| formula | space group | case | method | remark | result |
|---|---|---|---|---|---|
| monoclinic HfO₂ | P2₁/c, No. 14 | pair made of a Ta-for-Hf substitution and a H interstitial, net spin 0 μB at charge 0 and 1 μB at charge -1 | DD-r2SCAN | such values missed their lab check | Franck–Condon relaxation energy in charge state 0 after a vertical transition from charge state -1 0.95 eV; Huang-Rhys parameter for charge state 0, from the relaxed geometry of charge state -1 19; effective phonon energy ħΩ in charge state 0, along the 0/-1 configuration coordinate 42 meV; Franck–Condon relaxation energy in charge state -1 after a vertical transition from charge state 0 0.91 eV; Huang-Rhys parameter for charge state -1, from the relaxed geometry of charge state 0 19; effective phonon energy ħΩ in charge state -1, along the 0/-1 configuration coordinate 41 meV |
| rutile SnO2 | P42/mnm | Sc on Sn's site, net spin 1 μB at charge 0 and 0 μB at charge -1 | DFT-HSE06 | from an extrapolated curve; such values missed their lab check | Franck–Condon relaxation energy in charge state 0 after a vertical transition from charge state -1 1.04 eV; Huang-Rhys parameter for charge state 0, from the relaxed geometry of charge state -1 32 |
| c-Si | - | pair made of a substitutional C dopant and a Fe interstitial, net spin 3 μB at charge +1 and 2 μB at charge 0, in a metastable form at charge +1 | DD-r2SCAN | the pair isn't bound at some charges; such values missed their lab check | Franck–Condon relaxation energy in charge state +1 after a vertical transition from charge state 0 0.11 eV; Huang-Rhys parameter for charge state +1, from the relaxed geometry of charge state 0 4.2; effective phonon energy ħΩ in charge state +1, along the +1/0 configuration coordinate 25 meV; Franck–Condon relaxation energy in charge state 0 after a vertical transition from charge state +1 0.10 eV; Huang-Rhys parameter for charge state 0, from the relaxed geometry of charge state +1 4.0; effective phonon energy ħΩ in charge state 0, along the +1/0 configuration coordinate 26 meV |
| wurtzite AlN | P6₃mc, No. 186 | Al self-interstitial, net spin 1 μB at charge +2 and 0 μB at charge +1 | DFT-HSE06 | one charge is never the lowest (negative U); such values missed their lab check | Franck–Condon relaxation energy in charge state +2 after a vertical transition from charge state +1 1.29 eV; Huang-Rhys parameter for charge state +2, from the relaxed geometry of charge state +1 38; effective phonon energy ħΩ in charge state +2, along the +2/+1 configuration coordinate 31 meV; Franck–Condon relaxation energy in charge state +1 after a vertical transition from charge state +2 1.27 eV; Huang-Rhys parameter for charge state +1, from the relaxed geometry of charge state +2 38; effective phonon energy ħΩ in charge state +1, along the +2/+1 configuration coordinate 30 meV |